First-principles data

orthorhombic WMoAl2 in Cmmm, orthorhombic / HSE12 / DOS near EF (about ±0.2 eV) 0.410 states/eV per atom / average electron speed at the Fermi level 8.948 10⁵ m/s
orthorhombic MgSnPBi in I212121, orthorhombic / r²SCAN / average volume per atom 30.3 Å³ per atom